With GW (G₀W₀@PBE), we obtain for CuAu-ordered GaAlAs2 [#115] a calculated energy gap of 1.4 eV.
With vdW-DF-cx, we obtain for monoclinic Ge1 Ni3 Pt3 Si5 [#6] (+1.2% shear strain between [010] and [001]) (remark: doubtful) a mean density of states in a window of roughly ±0.4 eV centred on EF of 0.265 states/eV per atom.